First-principles data

substrate-free HfO₂ film 6 cation layers thick, cut parallel to the (1̄11) plane of the monoclinic P21/c crystal, bare, doped with 1 La for Hf and 1 interstitial H per 44 Å² cell, dopants in the second cation layer | r²SCAN+rVV10 (remark: this method missed its lab check) | segregation energy relative to the film center (negative if favorable): -0.090 eV per La